monoclinic Mg2Zn2SiGeO8 in Cm by GGA-PBEsol -> shortest Mg–neighbor distance in the first coordination shell 1.965 Å, d_max from Mg to its first coordination shell 2.347 Å
monoclinic MgSn2O3 in C2/m by HSE06+D3 -> shortest Mg–neighbor distance in the first coordination shell 2.006 Å, d_max from Mg to its first coordination shell 2.007 Å
monoclinic Mg6Te5Se in C2/m by HSE -> shortest Mg–neighbor distance in the first coordination shell 2.802 Å, d_max from Mg to its first coordination shell 3.042 Å
monoclinic Mg6Zn3HgS2Te8 in Cm by HSE -> shortest Mg–neighbor distance in the first coordination shell 2.434 Å, d_max from Mg to its first coordination shell 2.788 Å